First-principles data

Y4ZrPd15 (space group P4/mmm); DFT-r2SCAN; colour CIELAB (L*) 78; colour CIELAB (a*) 0.00; colour CIELAB (b*) -5; colour CIELAB (C*) 5
FeNi2Pd6 (space group Fmmm); DFT-r2SCAN; log moment slope with log volume 0.13; hydrostatic bulk modulus 185 GPa
TiPdPt (space group Pnma); DFT-r2SCAN; interband ε2 (0.5 eV) 59; interband ε2 (0.75 eV) 41; interband ε2 (1 eV) 40; interband ε2 (1.25 eV) 36; interband ε2 (1.5 eV) 31; interband ε2 (2 eV) 27
Zr3Ir2CuZnAl2 (space group Amm2); DFT-r2SCAN; mean Bader charge (Zr) 1.66 e; mean Bader charge (Ir) -2.66 e; mean Bader charge (Cu) -1.98 e; mean Bader charge (Zn) -0.21 e; mean Bader charge (Al) 1.26 e
Ti2V3Ru (space group R-3m); DFT-r2SCAN; mean Bader charge (Ti) 1.21 e; mean Bader charge (V) -0.05 e; mean Bader charge (Ru) -2.28 e
Sr2DyNbO6 (space group P21/c); DFT-r2SCAN; shear modulus 78.7 GPa; Young's modulus 201 GPa; Poisson ratio 0.28; density 6.21 g/cm³; hydrostatic bulk modulus 150 GPa; universal anisotropy index 0.12
La5GeTe4 (space group I4/m); r²SCAN+rVV10; unscreened plasma energy of free electrons 3.88 eV; least unscreened plasma energy over polarisations 3.75 eV; lowest plasmon 1.26 eV; width of clear window above plasmon 0.00 eV; sunlight absorbed by an opaque piece 62 %; daylight through a 10 nm film 57 %
Ce4Sb3 (space group I-43d); r²SCAN+rVV10; states at Fermi level with spin-orbit coupling 0.43 per eV per atom